Computed values

| Crystal | Symmetry | Case | experimental value | Functional | Result |
|---|---|---|---|---|---|
| Mg2CdZnO4 | P4/mmm | - | - | GGA-PBEsol | lowest optical phonon at the zone centre (negative if imaginary) 109.2 cm⁻¹ |
| Cd2Hg3S3Se2 | R3m | - | - | MACE-MPA-0 (machine-learned potential) | lowest optical phonon at the zone centre (negative if imaginary) 18.15 cm⁻¹ |
| α-NaAlO2 | R-3m | -1% uniaxial strain along [1-100] | unstrained NaAlO2 (Pna21): refractive index = 1.566 (at 589 nm) | GGA-PBE | lowest optical phonon at the zone centre (negative if imaginary) 190.4 cm⁻¹; mean electronic relative permittivity 2.964; long-wavelength refractive index (mean over directions) 1.722 |
| indium gallium phosphide (In3GaP4) | P-43m | - | - | GGA-PBEsol | lowest optical phonon at the zone centre (negative if imaginary) 62.22 cm⁻¹ |
| CdI2 | - | sheet | - | r²SCAN | lowest optical phonon at the zone centre (negative if imaginary) 49.84 cm⁻¹ |
| CaZnNI | R3m | - | - | SevenNet-0 (machine-learned potential) | lowest optical phonon at the zone centre (negative if imaginary) 63.24 cm⁻¹ |
| silver tantalum sulfide (AgTaS3) | R3c | - | - | PET-OMAD-S+D3(BJ) (machine-learned potential) | lowest optical phonon at the zone centre (negative if imaginary) 38.58 cm⁻¹ |
| Sn4SeTe3 | P4/mmm | -3% isotropic strain within the (001) plane | - | GGA-PBEsol | lowest optical phonon at the zone centre (negative if imaginary) 19.69 cm⁻¹ |
| Al4P2BiSb | Pmm2 | -1.2% [010] uniaxial strain | - | GGA-PBEsol | lowest optical phonon at the zone centre (negative if imaginary) 42.76 cm⁻¹ |
| indium arsenide (InAs) | - | +2.25% shear, axes [001] and [110] | - | PET-OMat-S (machine-learned potential) | lowest optical phonon at the zone centre (negative if imaginary) 197.1 cm⁻¹ |
| MgZnO2 | Pmma | -2% biaxial strain in the (100) plane | - | PBE+D3(BJ) | lowest optical phonon at the zone centre (negative if imaginary) 72.27 cm⁻¹; mean electronic relative permittivity 3.711 |
| lead iron tantalum oxide (Pb2FeTaO6) | P4/mmm | - | - | PET-OMat-S (machine-learned potential) | lowest optical phonon at the zone centre (negative if imaginary) -88.94 cm⁻¹ |